DFT results

HSE predicts that Ca2GeO4 (space group Fd-3m, cubic) has a magnetic moment of 0.00 μB per atom.
r²SCAN gives Bi2TiO5 (space group Pnma) a magnetic moment of 0.00 μB per atom.
r2SCAN+rVV10 gives SnBeAg2Te4 (space group I-42m, tetragonal) a magnetic moment of 0.00 μB per atom.
GGA-PBEsol predicts that Hf4CN (space group I41md, tetragonal) has a magnetic moment of 0.00 μB per atom.
r2SCAN+rVV10 gives Be3ZnSe4 (space group P-43m, cubic) a magnetic moment of 0.00 μB per atom.
r²SCAN gives Au7Cr (space group Fm-3m, cubic) a magnetic moment of 0.56 μB per atom.
r²SCAN gives InCuO3 (space group R3m, rhombohedral) a magnetic moment of 0.00 μB per atom.
r²SCAN predicts that Ir3Fe5 (space group Cmmm, orthorhombic) has a magnetic moment of 2.31 μB per atom.